DFT results

InGaSb₂ (space group P3m1) was studied in r2SCAN (remark: doubtful: it includes the strain energy of another functional's geometry), where its E_form equals -0.21 eV atom⁻¹.
Within TPSS, C3Si (space group R3m) is found to have an E_form of 0.36 eV atom⁻¹.
LiAgB2C2 (space group P-3m1) was studied in vdW-DF-cx (remark: doubtful: it includes the strain energy of another functional's geometry), where its E_form equals -0.02 eV atom⁻¹.
Within PET-MAD-S 1.6 (machine-learned potential), PbC (space group R3̄m) is found to have an E_form of 0.91 eV atom⁻¹.
Sc₃GaO₆ (space group R3) was studied in r2SCAN (remark: doubtful: it includes the strain energy of another functional's geometry), where its E_form equals -3.39 eV atom⁻¹.
Within SevenNet-l3i5 (machine-learned potential), TiMo2B6 (space group R-3m) is found to have an E_form of -0.60 eV atom⁻¹.
Within PBE+D3(BJ), InAlPAs (space group Pmm2) (remark: doubtful: it includes the strain energy of another functional's geometry) is found to have an E_form of -0.32 eV atom⁻¹.
YScLa₂O₆ (space group P3̄m1) was studied in PBEsol, where its E_form equals -3.28 eV atom⁻¹.
Ga₆Se₇ (space group P2₁/m) was studied in LDA, where its E_form equals -0.43 eV atom⁻¹.
Within PBE, VWSe₄ (space group P6̄m2) (remark: doubtful: it includes the strain energy of another functional's geometry) is found to have an E_form of -0.61 eV atom⁻¹.
Ba₂TiNbSe₆ (space group P3̄m1) was studied in LDA, where its E_form equals -1.44 eV atom⁻¹.
Within r2SCAN, a 2D slab of Ga₂SbAsSe₃Te₃ (remark: doubtful: it includes the strain energy of another functional's geometry) is found to have an E_form of -0.23 eV atom⁻¹.
Re₄S₅Se₃ (space group Cm) was studied in PBE+D3(BJ), where its E_form equals -0.37 eV atom⁻¹.
HfZrSiPd (space group Pm) was studied in PET-MAD-S 1.6 (machine-learned potential), where its E_form equals -0.71 eV atom⁻¹.
Within SCAN, Ga2Al2P3As (space group R3m) (remark: doubtful: it includes the strain energy of another functional's geometry) is found to have an E_form of -0.57 eV atom⁻¹.
Sc₃YIn₂N₆ (space group C2/m) was studied in PW91 (remark: doubtful: it includes the strain energy of another functional's geometry), where its E_form equals -1.09 eV atom⁻¹.
RbGaF₄ (space group I4̄m2) was studied in PBE, where its E_form equals -2.62 eV atom⁻¹.
P₂Se₃ (space group R3̄m) was studied in PET-OMat-S+D3(BJ) (machine-learned potential), where its E_form equals 0.03 eV atom⁻¹.
Pb2V2Te5 (space group P-3m1) was studied in LDA (remark: doubtful: it includes the strain energy of another functional's geometry), where its E_form equals -0.07 eV atom⁻¹.
AsSb₃ (space group Cm) was studied in PET-OMat-S (machine-learned potential) (remark: doubtful: it includes the strain energy of another functional's geometry), where its E_form equals 0.06 eV atom⁻¹.
InScAl₄N₆ (space group P3m1) was studied in PBEsol, where its E_form equals -1.22 eV atom⁻¹.
Within r2SCAN, Tl₅AgSe₃ (space group P6̄2m) (remark: doubtful: it includes the strain energy of another functional's geometry) is found to have an E_form of -0.27 eV atom⁻¹.
Zn2CdWO6 (space group Imm2) was studied in LAK (remark: doubtful: it includes the strain energy of another functional's geometry), where its E_form equals -1.72 eV atom⁻¹.
ScBN₂ (space group P6̄m2) was studied in rev-vdW-DF2, where its E_form equals 0.19 eV atom⁻¹.